Calculated properties

With rSCAN, we obtain for ordered HfSn0.5Ge0.5O4 [I-4m2] (remark: doubtful: it includes the strain energy of another functional's geometry) an excess enthalpy over a mechanical mixture of I41/amd HfGeO4 and I41/amd HfSnO4 of 11.38 meV/atom.